DFT results

Calculations on substitutional Mg on the Ti site at the maximum of the generalized stacking fault energy (GSFE) curve for 1/3[-12-10] slip on the (10-10) plane in titanium in P6_3/mmc, #194 with r²SCAN (remark: this method probably overstates the magnetism) yield a magnetic moment of Mg (on the site nearest the fault plane) of 0.02 μB and a magnetic moment of Mg (far from the fault) of 0.00 μB.